Relaxed structures from a DFT study of interstitial O near the interface of Al2O3 on cation-terminated In0.5Ga0.5As(001)

They can include metastable forms and reference structures, such as a clean host or a free molecule. Learned potentials proposed many of the starting structures, and made any amorphous part.

A periodic cell (Al58As48Ga28H2In28O99, charge -2), relaxed in r2SCAN:
263
Lattice="11.849 0 0 0 11.7451 0 0.4268 0.5867 31.418" pbc="T T T"
Ga 8.883 2.558 0.022
In 6.524 5.527 0.026
O 1.917 10.271 0.147
Ga 2.681 3.315 0.27
In 11.422 6.376 0.306
O 7.677 10.307 0.368
In 6.129 11.696 0.593
Ga 3.034 9.04 0.892
Ga 8.907 9.093 0.978
As 4.39 4.715 1.59
As 10.131 4.537 1.663
As 1.66 1.647 1.819
As 1.557 7.383 1.83
As 10.534 10.733 1.798
As 7.527 1.731 1.9
As 7.512 7.295 1.876
As 4.456 10.514 2.134
In 11.879 3.216 3.103
Ga 9.052 0.296 3.248
In 5.878 3.274 3.213
Ga 3.083 6.057 3.232
In 0.109 9.09 3.234
Ga 8.962 5.955 3.298
Ga 2.984 0.298 3.377
In 6.058 8.888 3.371
As 10.341 1.79 4.742
As 1.692 4.578 4.675
As 10.333 7.561 4.682
As 7.693 10.48 4.691
As 4.419 1.739 4.773
As 7.545 4.594 4.789
As 4.343 7.542 4.795
As 1.672 10.501 4.8
In 6.056 0.207 6.135
In 0.115 6.107 6.117
In 11.904 0.269 6.18
Ga 3.027 3.173 6.202
Ga 8.944 3.163 6.217
In 5.993 6.108 6.227
Ga 9.008 9.024 6.174
Ga 3.032 9.054 6.239
As 10.341 4.663 7.635
As 1.667 1.715 7.678
As 7.601 1.681 7.682
As 4.388 4.637 7.683
As 1.663 7.572 7.673
As 7.607 7.604 7.666
As 4.429 10.534 7.659
As 10.331 10.518 7.661
Ga 8.975 0.228 9.127
Ga 3.054 0.256 9.109
In 6.009 3.18 9.124
In 11.916 3.195 9.123
Ga 3.04 6.118 9.115
Ga 8.988 6.132 9.092
In 6.005 9.066 9.133
In 11.915 9.051 9.121
As 4.404 1.728 10.597
As 10.335 1.709 10.603
As 1.656 4.693 10.588
As 7.62 4.681 10.571
As 4.414 7.564 10.592
As 10.336 7.572 10.606
As 1.664 10.54 10.569
As 7.609 10.523 10.607
Ga 3.03 3.231 12.007
Ga 8.988 3.228 12.028
Ga 3.006 9.037 11.984
Ga 8.959 9.033 12.046
In 11.937 0.25 12.083
In 6.052 0.303 12.051
In 6.049 6.139 12.082
In 11.939 6.138 12.11
As 4.393 10.507 13.371
As 1.651 1.828 13.49
As 7.628 1.822 13.512
As 4.41 4.662 13.5
As 10.309 10.487 13.509
As 10.354 4.642 13.571
As 7.648 7.588 13.592
As 1.664 7.653 13.57
Ga 3.074 0.288 14.743
Ga 8.996 0.304 14.898
Ga 3.058 6.138 14.944
In 5.989 9.149 14.906
In 5.964 3.206 15.022
In 11.933 3.22 15.122
Ga 9.015 6.08 15.077
In 11.799 9 15.079
As 1.6 10.728 16.189
As 4.488 1.484 16.335
As 7.455 10.79 16.305
As 4.497 7.587 16.393
As 10.373 1.586 16.511
As 7.636 4.568 16.533
As 1.77 4.731 16.488
As 10.369 7.456 16.696
Ga 2.898 9.097 17.399
Ga 8.758 9.151 17.506
Ga 3.076 2.94 17.631
In 6.424 6.481 17.803
In 0.45 0.495 18.03
Ga 8.883 2.855 17.993
O 1.529 8.04 18.124
In 6.086 0.433 18.284
In 0.509 6.224 18.3
O 7.382 8.203 18.398
O 1.621 2.158 18.577
O 7.848 1.545 18.908
O 4.356 3.374 18.923
H 9.662 3.744 18.995
O 2.788 10.093 19.054
O 8.735 10.228 19.109
O 3.392 6.058 19.478
O 4.337 0.752 19.582
Al 1.337 9.019 19.568
O 5.721 10.293 19.639
O 11.464 9.366 19.729
O 0.728 4.663 19.751
Al 4.6 4.879 19.773
O 6.099 5.866 19.79
Al 7.224 9.352 19.763
O 11.693 11.788 19.958
Al 1.161 2.996 20.065
Al 10.195 10.7 20.106
Al 4.034 10.836 20.116
O 11.842 7.02 20.436
Al 4.384 2.288 20.576
Al 8.023 1.535 20.732
O 11.468 2.546 20.793
O 6.281 2.263 20.875
O 2.331 8.365 20.882
Al 3.131 6.848 20.972
O 9.592 0.552 21.076
O 2.623 2.981 21.058
Al 0.476 5.564 21.235
O 7.221 8.275 21.197
Al 11.022 8.399 21.286
O 4.765 4.077 21.361
Al 6.234 6.771 21.359
O 9.619 9.602 21.391
O 8.575 3.162 21.471
Al 11.451 0.893 21.617
O 3.227 10.667 21.755
Al 10.307 3.337 21.925
Al 6.714 3.76 21.895
O 7.356 11.978 21.874
O 2.144 5.703 21.951
O 4.58 6.961 21.956
O 4.306 1.23 22.169
O 10.955 4.97 22.193
O 1.263 0.985 22.36
Al 3.085 4.128 22.421
O 6.945 5.503 22.367
O 9.942 7.453 22.435
O 0.408 9.175 22.354
Al 2.213 9.289 22.411
Al 8.54 8.633 22.515
Al 5.992 1.124 22.59
Al 9.006 11.573 22.795
Al 2.862 12.12 22.828
O 10.887 11.513 23.001
O 11.055 2.402 23.237
O 6.481 2.764 23.331
Al 10.275 6.083 23.471
O 1.618 3.81 23.553
O 2.904 8.131 23.583
O 4.194 4.772 23.694
O 8.577 10.062 23.665
Al 11.838 10.247 23.731
O 8.862 1.327 23.828
Al 1.062 2.117 23.798
Al 3.862 6.601 23.83
O 7.692 7.773 23.838
O 1.856 10.392 23.991
Al 7.217 6.106 24.078
O 8.94 5.268 24.246
O 6.256 0.498 24.323
O 2.748 1.373 24.322
O 11.747 6.377 24.432
Al 7.357 1.856 24.533
O 5.409 6.898 24.63
Al 1.21 5.166 24.686
Al 10.323 1.776 24.861
O 11.085 9.415 24.999
Al 2.446 9.028 25.058
Al 8.282 9.045 25.148
Al 5.077 4.5 25.208
O 6.805 4.815 25.238
O 2.656 6.005 25.196
O 12.093 1.585 25.28
O 6.444 9.599 25.411
Al 8.545 4.239 25.722
O 9.429 7.639 25.655
Al 11.407 7.824 25.686
O 10.236 3.452 25.787
Al 6.014 11.268 25.793
Al 3.624 1.401 25.861
O 4.638 2.925 25.945
Al 5.514 8.185 25.862
O 7.8 2.593 26.013
O 9.658 0.606 26.118
O 3.811 8.681 26.115
O 1.104 4.294 26.231
O 1.296 8.371 26.203
O 4.403 11.649 26.235
O 4.56 5.292 26.814
O 8.619 9.829 26.779
Al 0.669 1.072 26.902
Al 11.492 3.692 27.047
Al 2.667 5.061 26.978
O 11.957 11.199 26.959
O 11.139 6.646 27.071
O 6.63 7.492 27.087
Al 10.107 10.832 27.13
Al 8.372 1.294 27.218
O 2.361 1.417 27.151
Al 9.357 6.759 27.162
O 6.832 12.091 27.188
O 8.703 5.12 27.312
Al 2.743 8.017 27.5
Al 4.863 3.594 27.722
O 11.473 2.107 27.915
O 1.989 6.425 27.9
Al 5.651 6.33 28.087
O 3.128 3.756 28.169
Al 7.712 9.046 28.188
O 4.26 7.495 28.346
O 10.903 9.466 28.267
Al 0.627 10.18 28.286
O 8.728 2.671 28.411
Al 12.179 6.275 28.412
O 4.939 2.009 28.453
O 6.242 4.592 28.452
O 2.178 9.361 28.537
O 9.425 11.985 28.493
O 11.883 4.554 28.594
O 8.869 7.592 28.594
O 6.075 9.764 28.568
Al 5.543 12.013 28.59
Al 7.967 4.234 28.726
Al 3.113 1.845 28.765
Al 10.144 1.821 29.206
O 3.797 11.828 29.212
Al 5.154 8.552 29.451
O 1.005 11.322 29.546
Al 10.076 8.553 29.555
O 8.645 9.776 29.568
O 11.551 7.223 29.697
O 6.189 7.09 29.784
Al 2.76 10.55 29.831
O 1.773 2.179 29.935
O 6.724 12.13 29.932
Al 0.715 3.621 29.981
Al 8.43 11.484 30.067
O 10.972 2.954 30.464
O 8.232 4.527 30.481
O 4.052 9.313 30.557
O 9.234 1.312 30.685
H 4.172 3.298 30.714
O 1.56 4.732 31.055
O 10.411 8.641 31.315
In 0.95 0.655 31.382

A periodic cell (Al58As48Ga28H2In28O99), relaxed in HSE06:
263
Lattice="11.849 0 0 0 11.7451 0 0.4268 0.5867 31.418" pbc="T T T"
In 6.525 5.705 0.01
In 0.541 0.12 0.085
O 7.853 10.654 0.143
Ga 2.675 3.367 0.238
In 11.382 6.629 0.277
In 6.016 0.038 0.38
Ga 2.936 9.154 0.849
Ga 8.947 9.312 0.845
As 7.311 2.079 1.336
As 4.324 4.883 1.484
As 10.273 4.683 1.65
As 1.729 1.689 1.83
As 1.52 7.486 1.822
As 7.556 7.472 1.772
As 10.584 10.762 1.877
As 4.454 10.585 2.043
O 7.849 1.19 2.752
In 0.07 3.199 3.135
In 5.799 3.415 3.063
Ga 3.067 6.131 3.211
Ga 8.918 6.054 3.25
In 6.043 8.944 3.336
In 0.09 9.109 3.331
Ga 3.033 0.337 3.403
Ga 9.194 0.182 3.465
As 1.716 4.614 4.643
As 4.514 1.789 4.703
As 7.554 4.581 4.675
As 10.342 7.535 4.7
As 10.439 1.802 4.808
As 4.372 7.568 4.762
As 7.702 10.41 4.756
As 1.72 10.524 4.804
In 6.103 0.234 6.122
In 0.139 6.096 6.139
In 0.138 0.274 6.247
Ga 3.085 3.19 6.163
Ga 8.968 3.184 6.195
In 6.026 6.09 6.175
Ga 9.003 8.966 6.231
Ga 3.072 9.067 6.249
As 10.36 4.662 7.631
As 10.362 10.505 7.646
As 4.474 10.557 7.639
As 1.741 1.744 7.679
As 7.63 1.703 7.662
As 4.428 4.647 7.653
As 1.688 7.581 7.66
As 7.606 7.551 7.681
Ga 9.006 0.229 9.115
Ga 3.099 0.259 9.118
In 6.031 3.184 9.117
In 11.946 3.192 9.117
Ga 3.068 6.119 9.106
Ga 9.007 6.109 9.117
In 6.024 9.064 9.124
In 11.941 9.051 9.127
As 4.445 1.726 10.596
As 10.372 1.699 10.589
As 1.68 4.69 10.576
As 7.635 4.663 10.58
As 4.443 7.561 10.582
As 10.365 7.566 10.599
As 1.69 10.541 10.561
As 7.633 10.518 10.587
In 6.079 0.286 12.048
Ga 3.051 3.219 12.006
Ga 9.012 3.205 12.027
Ga 3.029 9.03 11.982
Ga 8.982 9.025 12.04
In 11.964 0.241 12.082
In 6.066 6.133 12.082
In 11.965 6.133 12.104
As 4.418 10.498 13.37
As 1.672 1.812 13.493
As 7.647 1.8 13.509
As 4.433 4.65 13.494
As 10.337 10.478 13.503
As 10.379 4.633 13.553
As 1.683 7.643 13.564
As 7.665 7.579 13.586
Ga 3.094 12.012 14.759
Ga 9.011 0.281 14.898
Ga 3.074 6.118 14.939
In 6.005 9.133 14.902
In 5.986 3.192 15.011
In 11.949 3.216 15.105
Ga 9.037 6.061 15.067
In 11.827 8.996 15.07
As 1.618 10.707 16.218
As 4.518 1.477 16.34
As 7.472 10.76 16.31
As 4.516 7.563 16.384
As 10.383 1.592 16.492
As 7.653 4.548 16.526
As 1.778 4.711 16.489
As 10.403 7.437 16.677
Ga 2.916 9.056 17.413
Ga 8.774 9.107 17.497
Ga 3.083 2.918 17.634
In 6.432 6.448 17.797
In 0.434 0.507 18.008
Ga 8.882 2.826 18
O 1.541 8.011 18.155
In 6.103 0.398 18.276
In 0.513 6.199 18.299
O 7.393 8.164 18.387
O 1.631 2.137 18.586
O 7.856 1.504 18.922
O 4.349 3.347 18.945
H 9.653 3.715 19.017
O 2.846 10.025 19.086
O 8.774 10.164 19.112
O 3.384 6.031 19.514
O 4.367 0.715 19.595
Al 1.381 8.996 19.588
Al 7.244 9.306 19.748
O 5.757 10.268 19.664
O 0.738 4.638 19.759
Al 4.592 4.851 19.792
O 6.081 5.843 19.783
O 11.538 9.357 19.839
O 11.671 11.781 19.927
Al 1.177 2.974 20.07
Al 10.217 10.65 20.118
Al 4.07 10.803 20.139
O 11.821 6.976 20.46
Al 4.407 2.263 20.571
Al 8.044 1.493 20.742
O 11.497 2.514 20.822
O 6.306 2.226 20.892
O 2.299 8.336 20.946
Al 3.122 6.826 20.995
O 9.604 0.502 21.1
O 2.628 2.949 21.084
Al 0.484 5.53 21.241
O 7.223 8.221 21.184
Al 6.226 6.726 21.349
Al 11.043 8.355 21.33
O 4.781 4.037 21.374
O 9.623 9.546 21.395
O 8.602 3.111 21.49
Al 11.457 0.85 21.606
O 3.221 10.641 21.789
Al 10.328 3.297 21.94
Al 6.744 3.704 21.901
O 7.382 11.951 21.913
O 2.147 5.676 21.987
O 4.58 6.941 21.974
O 4.341 1.214 22.163
O 10.988 4.925 22.226
O 6.961 5.454 22.344
O 1.277 0.943 22.373
Al 3.097 4.098 22.429
O 9.929 7.404 22.456
Al 8.528 8.563 22.478
O 0.373 9.058 22.518
Al 2.189 9.27 22.46
Al 6.022 1.11 22.598
Al 9.02 11.505 22.788
Al 2.903 12.132 22.802
O 10.904 11.448 22.994
O 11.037 2.347 23.258
O 6.564 2.709 23.345
Al 10.307 6.047 23.481
O 1.634 3.761 23.598
O 2.916 8.118 23.618
O 8.586 9.975 23.644
O 4.181 4.772 23.689
Al 1.057 2.078 23.774
Al 3.834 6.577 23.792
O 7.635 7.703 23.817
Al 11.839 10.237 23.799
O 8.886 1.161 23.946
Al 7.302 6.005 24.031
O 1.821 10.342 24.053
O 8.977 5.197 24.233
O 2.825 1.3 24.344
O 6.209 0.477 24.361
O 11.776 6.375 24.435
Al 7.38 1.783 24.577
Al 1.21 5.125 24.712
O 5.305 6.832 24.719
Al 10.335 1.709 24.912
Al 2.428 8.989 25.078
Al 8.205 8.961 25.075
O 12.115 1.471 25.223
Al 5.061 4.678 25.232
O 6.819 4.808 25.233
O 2.649 5.964 25.234
O 11.054 9.583 25.228
O 6.384 9.567 25.373
O 9.503 7.594 25.536
Al 8.558 4.17 25.707
Al 11.426 7.79 25.692
O 10.265 3.388 25.797
Al 6.122 11.249 25.84
Al 3.725 1.487 25.864
Al 5.423 8.183 25.875
O 7.874 2.542 26.024
O 4.643 3.055 25.955
O 1.269 8.334 26.199
O 3.751 8.773 26.198
O 9.78 0.534 26.295
O 1.059 4.327 26.296
O 4.616 11.837 26.522
O 8.618 9.73 26.667
Al 10.311 10.535 26.682
Al 0.773 1.067 26.821
O 4.536 5.385 26.885
Al 2.634 5.129 27.003
Al 9.388 6.695 27.044
O 2.425 1.503 27.104
Al 11.454 3.686 27.088
O 11.152 6.604 27.052
O 6.585 7.494 27.065
O 12.126 11.2 27.058
O 8.716 5.098 27.235
O 6.986 12.082 27.187
Al 8.48 1.339 27.377
Al 2.623 8.111 27.576
Al 4.859 3.692 27.723
O 11.593 2.086 27.869
O 1.932 6.476 27.968
Al 7.641 8.886 28.008
Al 5.599 6.366 28.108
O 3.111 3.831 28.194
O 10.839 9.49 28.204
Al 5.434 12.131 28.312
Al 12.123 6.238 28.444
O 8.871 7.518 28.449
O 4.176 7.578 28.395
O 6.055 9.723 28.388
O 4.928 2.118 28.455
O 8.681 2.731 28.515
O 6.24 4.663 28.471
Al 0.404 10.416 28.597
Al 3.103 1.97 28.737
Al 7.978 4.292 28.695
O 11.775 4.521 28.676
O 1.994 9.54 28.675
O 9.279 12.136 28.857
O 3.734 11.919 29.122
Al 10.688 1.362 29.245
Al 9.993 8.517 29.445
Al 5.209 8.591 29.397
O 8.449 9.568 29.488
O 6.196 7.151 29.73
O 11.451 7.221 29.677
Al 3.057 10.492 29.749
O 11.828 11.752 29.736
Al 8.107 11.222 29.79
O 6.517 12.009 29.781
O 1.745 2.137 29.903
Al 0.67 3.549 29.997
O 8.323 4.85 30.392
O 10.916 2.692 30.525
O 4.208 9.397 30.569
H 4.152 3.294 30.697
O 1.496 4.656 31.058
O 10.411 8.817 31.177
O 2.192 10.794 31.245
Ga 9.531 3.77 31.405

A periodic cell (Al58As48Ga28H2In28O99, charge -2), relaxed in HSE06:
263
Lattice="11.849 0 0 0 11.7451 0 0.4268 0.5867 31.418" pbc="T T T"
In 0.484 0.104 0.023
In 6.582 5.426 0.011
Ga 2.715 3.244 0.257
In 11.311 6.43 0.348
O 7.577 10.219 0.263
In 6.116 11.676 0.476
Ga 2.877 9.096 0.852
Ga 8.862 9.104 0.922
As 4.402 4.683 1.561
As 10.091 4.539 1.657
As 1.652 1.633 1.845
As 7.563 1.707 1.766
As 7.501 7.27 1.846
As 1.496 7.402 1.823
As 10.497 10.696 1.826
As 4.381 10.551 2.03
In 5.917 3.226 3.138
In 11.843 3.23 3.076
Ga 9.013 0.281 3.224
Ga 3.082 6.058 3.187
Ga 8.963 5.96 3.297
In 5.991 8.892 3.262
In 0.047 9.077 3.285
Ga 2.978 0.294 3.395
As 1.677 4.581 4.638
As 7.623 10.464 4.644
As 4.439 1.744 4.748
As 10.317 1.783 4.713
As 10.304 7.545 4.719
As 7.526 4.572 4.758
As 4.334 7.547 4.755
As 1.653 10.493 4.801
In 6.035 0.194 6.126
In 0.108 6.087 6.114
In 11.882 0.275 6.161
Ga 3.027 3.182 6.168
Ga 8.928 3.154 6.198
In 5.978 6.099 6.182
Ga 3.019 9.041 6.227
Ga 8.958 9.033 6.156
As 1.656 1.72 7.649
As 10.33 4.649 7.627
As 7.575 7.593 7.648
As 10.307 10.522 7.64
As 7.58 1.673 7.669
As 4.382 4.644 7.664
As 1.647 7.563 7.666
As 4.416 10.525 7.652
Ga 8.961 0.23 9.12
Ga 3.037 0.256 9.091
In 5.995 3.18 9.104
In 11.911 3.189 9.11
Ga 3.03 6.115 9.109
Ga 8.973 6.129 9.076
In 5.991 9.058 9.123
In 11.895 9.055 9.096
As 4.396 1.728 10.582
As 10.332 1.708 10.595
As 1.642 4.687 10.584
As 7.602 4.678 10.561
As 4.406 7.564 10.591
As 10.327 7.575 10.591
As 1.642 10.54 10.557
As 7.592 10.519 10.6
In 6.037 0.302 12.039
Ga 3.022 3.224 12.003
Ga 8.98 3.228 12.017
Ga 2.995 9.043 11.978
Ga 8.951 9.033 12.04
In 11.93 0.252 12.078
In 6.04 6.139 12.075
In 11.931 6.147 12.095
As 4.385 10.514 13.374
As 1.643 1.822 13.496
As 7.615 1.818 13.504
As 4.404 4.663 13.495
As 10.307 10.49 13.507
As 10.349 4.651 13.558
As 7.636 7.588 13.59
As 1.652 7.656 13.566
Ga 3.069 0.288 14.767
Ga 8.987 0.304 14.897
Ga 3.05 6.138 14.942
In 5.984 9.155 14.901
In 5.962 3.213 15.011
In 11.932 3.239 15.105
Ga 9.013 6.083 15.074
In 11.807 9.019 15.076
As 1.595 10.733 16.231
As 4.502 1.498 16.345
As 7.453 10.782 16.314
As 4.497 7.588 16.389
As 10.371 1.611 16.492
As 7.625 4.576 16.531
As 1.754 4.742 16.497
As 10.384 7.462 16.686
Ga 2.901 9.086 17.424
Ga 8.766 9.141 17.511
Ga 3.076 2.952 17.634
In 6.42 6.488 17.811
In 0.421 0.538 18.031
Ga 8.873 2.857 17.992
O 1.529 8.043 18.168
In 6.1 0.426 18.288
In 0.497 6.237 18.322
O 7.386 8.201 18.403
O 1.624 2.172 18.583
O 7.861 1.53 18.911
O 4.346 3.389 18.937
H 9.653 3.758 18.991
O 2.841 10.054 19.093
O 8.775 10.201 19.118
O 3.392 6.078 19.517
O 4.358 0.744 19.583
Al 1.373 9.027 19.607
O 5.753 10.299 19.667
O 0.74 4.676 19.765
Al 4.591 4.888 19.796
O 6.087 5.874 19.791
Al 7.248 9.345 19.772
O 11.525 9.385 19.838
O 11.686 11.809 19.947
Al 1.176 3.008 20.072
Al 10.221 10.69 20.137
Al 4.066 10.834 20.147
O 11.814 7.007 20.463
Al 4.407 2.295 20.569
Al 8.048 1.523 20.736
O 11.485 2.549 20.786
O 6.307 2.262 20.866
Al 3.128 6.86 21.01
O 2.295 8.365 20.957
O 9.611 0.533 21.094
O 2.632 2.985 21.076
O 7.225 8.255 21.198
Al 0.481 5.564 21.256
Al 11.038 8.39 21.345
O 4.781 4.066 21.369
Al 6.232 6.757 21.366
O 9.615 9.581 21.403
O 8.601 3.153 21.462
Al 11.459 0.902 21.643
O 3.227 10.655 21.792
Al 10.327 3.335 21.921
Al 6.738 3.74 21.894
O 7.372 11.959 21.861
O 2.147 5.703 21.978
O 4.587 6.969 21.977
O 4.345 1.223 22.138
O 10.981 4.959 22.233
O 1.297 0.974 22.359
Al 3.094 4.134 22.434
O 6.958 5.484 22.356
O 9.938 7.439 22.468
Al 8.533 8.6 22.508
O 0.37 9.104 22.511
Al 2.181 9.292 22.485
Al 6.025 1.119 22.578
Al 9.02 11.536 22.789
Al 2.91 12.144 22.798
O 10.907 11.475 23.01
O 11.082 2.352 23.195
O 6.526 2.734 23.32
Al 10.305 6.086 23.514
O 1.642 3.798 23.59
O 2.922 8.132 23.625
O 4.197 4.79 23.688
O 8.582 10.016 23.662
O 8.88 1.291 23.803
Al 1.112 2.101 23.782
Al 3.85 6.597 23.836
O 7.666 7.733 23.831
Al 11.816 10.244 23.845
Al 7.273 6.049 24.063
O 1.824 10.352 24.066
O 8.966 5.226 24.23
O 6.253 0.48 24.313
O 2.834 1.331 24.322
Al 7.388 1.821 24.533
O 11.773 6.397 24.463
Al 1.207 5.154 24.731
O 5.362 6.854 24.699
Al 10.363 1.735 24.823
Al 2.441 8.997 25.102
Al 8.251 8.983 25.123
O 12.144 1.518 25.216
Al 5.078 4.623 25.224
O 6.828 4.802 25.232
O 2.664 5.98 25.229
O 11.039 9.56 25.236
O 6.412 9.567 25.392
O 9.475 7.585 25.602
Al 8.59 4.183 25.7
O 10.294 3.41 25.751
Al 11.411 7.848 25.77
Al 6.104 11.254 25.795
Al 3.718 1.449 25.865
O 4.653 3.012 25.93
Al 5.475 8.174 25.909
O 9.755 0.539 26.04
O 7.883 2.555 25.986
O 1.296 8.341 26.227
O 3.786 8.736 26.194
O 1.086 4.314 26.287
O 4.579 11.774 26.428
O 8.624 9.746 26.716
Al 0.751 1.072 26.833
O 4.557 5.351 26.861
Al 10.211 10.686 26.908
Al 2.656 5.103 27.013
O 2.429 1.45 27.113
Al 11.472 3.657 27.09
O 11.148 6.615 27.094
Al 9.374 6.698 27.123
O 6.623 7.465 27.086
O 12.081 11.209 27.051
O 6.966 12.081 27.132
Al 8.532 1.258 27.234
O 8.749 5.06 27.27
Al 2.678 8.09 27.585
Al 4.882 3.65 27.697
O 11.561 2.061 27.869
O 1.969 6.461 27.962
Al 5.653 6.32 28.105
Al 7.735 8.977 28.125
O 3.148 3.789 28.177
O 10.942 9.385 28.21
O 4.97 2.074 28.418
O 8.768 2.593 28.427
O 6.283 4.59 28.411
O 4.234 7.543 28.4
O 9.465 11.839 28.371
Al 5.572 12.112 28.402
Al 12.158 6.229 28.458
O 8.875 7.529 28.542
O 6.121 9.673 28.531
O 2.072 9.541 28.643
Al 0.465 10.378 28.56
Al 3.159 1.904 28.731
Al 8 4.132 28.661
O 11.855 4.507 28.651
O 3.86 11.863 29.137
Al 10.582 1.268 29.279
Al 5.26 8.495 29.477
Al 10.071 8.507 29.503
O 8.645 9.689 29.512
O 11.515 7.18 29.727
O 11.859 11.693 29.694
O 6.2 7.003 29.793
Al 3.122 10.457 29.758
O 6.708 12.106 29.817
O 1.836 2.102 29.903
Al 8.391 11.392 29.937
Al 0.748 3.529 29.98
O 8.264 4.431 30.421
O 11.108 2.693 30.521
O 9.311 1.088 30.601
O 4.205 9.311 30.604
H 4.228 3.175 30.751
O 1.605 4.628 31.04
Ga 9.29 2.903 31.14
O 2.207 10.784 31.222
O 10.39 8.665 31.271
